compound	space group	method	result
Ni2CoSbO6	P1	r2SCAN+U	electrons per atom (filled shells, Sb 5p) 1.0; band centre from the valence band top (filled shells, Sb 5p) -5.32 eV; electrons per atom (filled shells, O 2p) 5.1; band centre from the valence band top (filled shells, O 2p) -3.22 eV
Li2ZnRhF8	Cmmm	DFT-r2SCAN	energy above hull 37 meV/atom; cohesive energy 3.85 eV/atom; density 4.17 g/cm³
Sr2Au6Ge3	P-62m	DFT-r2SCAN	absorption of a small sphere in water (400 to 700 nm) 22 μm²/μm³; absorption of a small sphere in water (700 to 1350 nm) 5.1 μm²/μm³
RbSe2IO8	C2/m	DFT-r2SCAN	electron density of states mass 2.6 m_e; effective density of conduction states at 300 K 1.1e+20 per cm³; distance to the next conduction band 1.20 eV; hole mass 6.3 m_e; hole density of states mass 13 m_e; effective density of valence states at 300 K 1.1e+21 per cm³
V13W3	Amm2	DFT-r2SCAN	unscreened plasma energy of free electrons 6.90 eV; least unscreened plasma energy over polarisations 6.84 eV; lowest plasmon 10.88 eV; sunlight absorbed by an opaque piece 36 %; daylight through a 10 nm film 18 %; width of hyperbolic range 0.00 eV
C4H12CoO9	Cc	r2SCAN+U+rVV10	elastic constant (C46) 5.1 GPa
Y2FeB6	Pbam	DFT-r2SCAN	electrons per atom (filled shells, Y 4d) 2.0; band centre from the Fermi level (filled shells, Y 4d) -3.98 eV; electrons per atom (filled shells, Fe 3d) 6.8; band centre from the Fermi level (filled shells, Fe 3d) -2.11 eV; electrons per atom (filled shells, B 2p) 2.5; band centre from the Fermi level (filled shells, B 2p) -4.24 eV
WNiB2	Pnma	DFT-r2SCAN	absorption of a small sphere in water (400 to 700 nm) 13 μm²/μm³; absorption of a small sphere in water (700 to 1350 nm) 4.2 μm²/μm³
VOF2	C2	r2SCAN+U	net magnetic moment 0.08 μB/atom
CaTe2F10	C2/c	r2SCAN+rVV10	field gradient Vzz (Ca) 1.32 ×10²¹ V/m²; field gradient's asymmetry (Ca) 0.56; quadrupole coupling size (Ca) 1.30 MHz; highest NQR line (Ca) 0.269 MHz; field gradient Vzz (Te) -40.4 ×10²¹ V/m²; field gradient's asymmetry (Te) 0.05
HfZrBi4	P2/m	r2SCAN+rVV10	states at the Fermi level per eV per atom of its element (Hf 5d) 0.53; states at the Fermi level per eV per atom of its element (Zr 4d) 0.57; states at the Fermi level per eV per atom of its element (Bi 6s) 0.013; states at the Fermi level per eV per atom of its element (Bi 6p) 0.23
Zn2SnSiN4	Pmn2_1	DFT-r2SCAN	electron density of states mass 0.23 m_e; effective density of conduction states at 300 K 2.7e+18 per cm³; distance to the next conduction band 1.83 eV; hole mass 1.2 m_e; hole density of states mass 2.5 m_e; effective density of valence states at 300 K 1e+20 per cm³
Ra2PdH6	Cmce	r2SCAN+SOC	valence spin splitting 0.00 meV; valence spin splitting coefficient α 0.00 eV Å; conduction spin splitting 0.00 meV; conduction spin splitting coefficient α 0.00 eV Å
Li3In3CrCl8	C2/m	DFT-HSE06	computed least direct gap 1.60 eV
Ca4PdAg3	P4/mmm	DFT-r2SCAN	permittivity at 633 nm (ε1) -10; permittivity at 633 nm (ε2) 7.6
SmPuN2Br	P2_1/m	DFT-r2SCAN	volume 21.7 Å³/atom